Calculated properties

| Formula | Space group | Functional | Remark | ΔH_mix relative to AuTe2I (Pmma) and AuP2I (Pmma) [meV per atom] |
|---|---|---|---|---|
| Au2P3TeI2 | Pm, monoclinic | DFT (LDA) | doubtful: it includes the strain energy of another functional's geometry | 39.11 |